- Ta5Cr in C2/m, #12: r2SCAN average volume per atom 17.0 Å3/atom
- YNi4Ga6 in P-6m2, neutral Ga vacancy (12-fold site), 33-atom cell, from the pure elements: BEEF-vdW (remark: doubtful: it includes the strain energy of another functional's geometry) E_f 1.57 eV
- Mn2PtNi9 in P-3m1, #164: SevenNet-0 (machine-learned potential) stiffness matrix element C44 49.26 GPa, Poisson's ratio (Voigt–Reuss–Hill average) 0.362, longitudinal sound velocity vl (polycrystalline) 5.242 km/s, shear sound speed (polycrystalline) 2.437 km/s, elastic Debye temperature θD 362.5 K
- Ca5Mg4Al in P4/mmm, #123, (101) surface, 7.6 Å thick film: HSE06 calculated bandgap 0.00 eV
- Ba3Au in R-3m, #166, (11-20) surface, 13.8 Å thick film: MVS work function φ 2.35 eV
- In3Cu2Co2Sb3 in P3m1, #156: MACE-MPA-0 (machine-learned potential) (remark: without LO-TO splitting) highest Γ-point phonon frequency 188 cm⁻¹
- NbTi2C3 in P-3m1, (10-10) surface, 5.3 Å film: HSE12 work function φ 3.93 eV
- CeCoGe in P4/nmm, #129: BEEF-vdW density of states within about 0.2 eV of the Fermi energy 1.702 states/eV per atom, spin polarization around the Fermi energy 76.03 %, largest single-site spin moment (m_max) 0.603 Bohr magnetons
- Cd4Zn2S5Se in P3m1, #156, antimony-for-cadmium substitution (Sb_Cd) (site 1 of 4), 1 out of 12: PBEsol substitutional energy 2.35 eV
- VMo2TaS8 in Pmm2, #25: r2SCAN+rVV10 density of states within about 0.4 eV of the Fermi energy 0.469 states/eV per atom
- SrAgBiSe3 in P21/m, #11, tin-for-bismuth substitution (Sn_Bi), 1 out of 4: r2SCAN substitutional energy 0.47 eV
- LuVO4, (001)-oriented slab, thickness: approx. 8 Å, indexing: ordered cell, substitution: Se for outermost O: HSE06 density of states within about 0.2 eV of the Fermi energy 0.100 states/eV per atom, spin polarization around the Fermi energy 39.57 %, largest single-site spin moment (m_max) 0.847 Bohr magnetons
- Ga4P3As in Cc, #9, neutral hydrogen interstitial (H_i), 32-atom host supercell, chemical potentials taken from the elemental phases: PBEsol E_f 1.77 eV
- InAl4N5 in I-4: PET-OMat-S (machine-learned potential) average volume per atom 11.6 Å3/atom
- In4GaN5 in Imm2: HSE06 unit cell dimension a 3.447 Å, cell length b 17.32 Å, length of lattice vector c 4.884 Å, D_calc 6.824 g/cc, mean nearest-neighbor separation 2.073 Å, min. internuclear distance 1.956 Å
- Ni3AuInBi in P3m1, #156, (11-20) surface, 8.8 Å thick film: r2SCAN+rVV10 work function φ 4.50 eV
- TiTaWMo in F-43m, #216, neutral molybdenum vacancy (V_Mo), 32-site supercell: HSE06 density of states within about 0.4 eV of the Fermi energy 0.985 states/eV per atom
- TiCoAl in Cmcm, (001) surface, 10.0 Å film: HSE12 (remark: doubtful: it includes the strain energy of another functional's geometry) surface formation energy 2.36 J/m^2
- alpha-SrSiO3 in C2/c, #15, hydrogen-for-oxygen substitution (H_O) (site 4 of 5), 1 out of 18: r2SCAN substitutional energy 7.36 eV
- AuCu2Mg in F222, #22: PBEsol bulk modulus K 123 GPa
- Y3MoO6 in R-3, #148: PBEsol+DMFT largest local d moment surviving at long times in the paramagnet 2.775 Bohr magnetons, max. instantaneous d moment 2.940 Bohr magnetons
- Mn5Al in Cmmm, #65: PBEsol longitudinal sound velocity vl (polycrystalline) 6.739 km/s, shear sound speed (polycrystalline) 3.604 km/s, elastic Debye temperature θD 537.9 K
- Pt4PdZn5 in P4/mmm: r2SCAN+SOC density of states within about 0.2 eV of the Fermi energy 0.215 states/eV per atom
- NaLiY2F8 in Cmcm, #63, neutral native lithium interstitial (Li_i), 24-atom host supercell, chemical potentials taken from the elemental phases: r2SCAN (remark: doubtful: two programs disagree under PBEsol) E_f 1.25 eV